First-principles data

Task: estimate the r2SCAN+rVV10 result for Eu-doped polar orthorhombic HfO2 (Pca2₁) with Eu on 18.8% of cation sites and charge-compensating vacancies on 4.69% of O sites (σ = 0, single SQS configuration, Hf26Eu6O61) (remark: the polar phase is strongly distorted; a more distorted form of the stress-free polar phase is lower).
Answer: mean Z* of Eu 4.04 e, mean Z* of Hf 5.12 e and mean Z* of O -2.58 e